We ran r²SCAN+rVV10 on layered hexagonal (held flat) AlN with Be on 8.33% of the cation sites and O on 8.33% of the anion sites (stress-free, one quasi-random Al44Be4N44O4 cell) and found that its volume per cation site is 19.04 Å³ and its c/a ratio is 1.268.
We ran r²SCAN+rVV10 on wurtzite GaN co-doped with Be (16.7% of cation sites) and Si (16.7% of cation sites) (0 GPa, Ga32Be8Si8N48 quasirandom supercell, single configuration) and found that its volume per cation site is 20.65 Å³, its c/a ratio is 1.625 and its mean internal parameter u is 0.3766.
When Lu- and Ta-codoped o-Hf0.5Zr0.5O2 (Pca2₁), Lu at 6.25% and Ta at 6.25% of the cation sublattice (stress-free, single Hf14Zr14Lu2Ta2O64 special quasirandom structure, collective polarization reversal through the nonpolar tetragonal intermediate) is calculated with r²SCAN+rVV10, the volume per cation site (at the transition state) is 33.65 Å³ and the computed band gap (at the transition state) is 4.26 eV.
We ran r²SCAN+rVV10 on polar orthorhombic (Pca21) ZrO2 with Mg on 3.12% of the cation sites and compensating vacancies on 1.56% of the O sites ((001) film under -3% biaxial strain, one quasirandom Zr31MgO63 supercell, lowest of the unconstrained polarization-reversal paths found, 32 f.u. reversed) and found that its volume per cation site (at the transition state) is 32.61 Å³ and its computed band gap (at the transition state) is 4.01 eV.
We ran r²SCAN+rVV10 on Si-doped polar orthorhombic (Pca2_1) Hf0.5Zr0.5O2 with Si on 3.12% of the cation sites and uncompensated vacancies on 1.56% of the O sites (stress-free, single Zr16Hf15SiO63 special quasirandom structure, collective polarization reversal through the nonpolar tetragonal intermediate) and found that its volume per cation site (at the transition state) is 33.64 Å³ and its computed band gap (at the transition state) is 2.94 eV.
We ran r²SCAN+rVV10 on zinc blende Ga0.75Sc0.25N with Al on 8.33% of the cation sites (stress-free, one quasi-random Ga32Sc12Al4N48 cell) and found that its volume per cation site is 23.90 Å³.
When tetragonal (P42/nmc) Hf0.5Zr0.5O2 with C on 3.12% of the cation sites (stress-free, one quasi-random Zr16Hf15CO64 cell) is calculated with r²SCAN+rVV10 (remark: the tetragonal cell is distorted, and is tetragonal only on average), the volume per cation site is 33.54 Å³.
When polar orthorhombic (Pca21) ZrO2 with Gd on 3.12% of the cation sites, Ga on 3.12% of the cation sites and compensating vacancies on 1.56% of the O sites (stress-free, one quasi-random Zr30GdGaO63 cell, uniform polarization reversal with oxygen crossing the cation planes, through Pbcm) is calculated with r²SCAN+rVV10 (remark: 4f levels left out), the volume per cation site (at the transition state) is 33.21 Å³ and the computed band gap (at the transition state) is 3.85 eV.
When Ca- and Mo-codoped o-HfO2 (Pca2₁), Ca at 6.25% and Mo at 6.25% of the cation sublattice (cell relaxed to zero stress, single Hf28Ca2Mo2O64 SQS, lowest-energy polarization inversion path found with no imposed uniformity, 32 f.u.) is calculated with r²SCAN+rVV10 (remark: the saddle is unconfirmed), the volume per cation site (at the transition state) is 33.64 Å³ and the computed band gap (at the transition state) is 2.36 eV.
We ran r²SCAN+rVV10 on Lu-doped wurtzite Ga0.75Sc0.25N with Lu on 2.08% of cation sites (fully relaxed, one Ga35Sc12LuN48 SQS, uniform switching through the layered hexagonal (P6_3/mmc) structure) and found that its volume per cation site (at the transition state) is 23.25 Å³, its c/a ratio (at the transition state) is 1.333 and its computed band gap (at the transition state) is 1.96 eV.
We ran r²SCAN+rVV10 on polar orthorhombic (Pca21) ZrO2 with Al on 3.12% of the cation sites, Ga on 3.12% of the cation sites and compensating vacancies on 1.56% of the O sites (stress-free, one quasi-random Zr30AlGaO63 cell) and found that its volume per cation site is 33.67 Å³ and its mean polar displacement of the anions from their fluorite sites is 0.234 Å.
When wurtzite Al0.75Sc0.25N with In on 12.5% of the cation sites (stress-free, one quasi-random Al30Sc12In6N48 cell, lowest unconstrained path found for polarization reversal in 48 formula units) is calculated with r²SCAN+rVV10, the volume per cation site (at the transition state) is 23.92 Å³, the c/a ratio (at the transition state) is 1.555 and the computed band gap (at the transition state) is 3.01 eV.
We ran r²SCAN+rVV10 on Ge-doped polar orthorhombic (Pca2_1) ZrO2 with Ge on 3.12% of the cation sites and uncompensated vacancies on 1.56% of the O sites (stress-free, single Zr31GeO63 special quasirandom structure, collective polarization reversal through the nonpolar tetragonal intermediate) and found that its volume per cation site (at the transition state) is 34.04 Å³ and its computed band gap (at the transition state) is 3.10 eV.
When polar orthorhombic (Pca21) ZrO2 with Ti on 6.25% of the cation sites ((111) film at +2% biaxial strain, one quasi-random Zr30Ti2O64 cell, uniform polarization reversal through the tetragonal structure) is calculated with r²SCAN+rVV10, the volume per cation site (at the transition state) is 34.30 Å³ and the computed band gap (at the transition state) is 3.55 eV.
We ran r²SCAN+rVV10 on tetragonal HfO2 in P42/nmc with Al at 6.25% and Y at 6.25% of the cation sites and O vacancies at 3.12% of the O sites for charge neutrality (0 GPa, Hf28Al2Y2O62 quasirandom supercell, single configuration) (remark: the tetragonal cell is distorted, and is tetragonal only on average) and found that its volume per cation site is 33.10 Å³.
When polar orthorhombic (Pca21) HfO2 with Al on 12.5% of the cation sites and Nb on 12.5% of the cation sites (stress-free, one quasi-random Hf24Al4Nb4O64 cell) is calculated with r²SCAN+rVV10, the volume per cation site is 32.66 Å³ and the mean polar displacement of the anions from their fluorite sites is 0.210 Å.